DFT results

α-quartz SiO₂ [P3₂21], complex of a Sn-for-Si substitution and a P-for-Si substitution, q = 0, point group C1
functional: PBEsol at r2SCAN's lattice
mean distance from P to 4 O neighbours (for the defect's P): 1.545 Å

hafnon (HfSiO₄), complex of a Ti-for-Hf substitution and a P-for-Si substitution, charge state 0, C_2v symmetry
functional: HSE06 at r2SCAN's lattice
mean distance from P to 4 O neighbours (for the defect's P): 1.536 Å